Simulation summary

compound; space group; case; method; work function [eV]
LaNiRuGe2; I-4m2; (100) surface, 10.2 Å film; r2SCAN+rVV10; 3.76
NiSr₂Ge(112̄0) slab; No. 160; 6.3 Å thick film; HSEsol; 2.78
NiRhP(100) slab; No. 129; 6.9 Å thick film; BEEF-vdW; 5.06
Nb8Ge; Fmmm; (100) surface, 9.2 Å film; HSE06; 4.35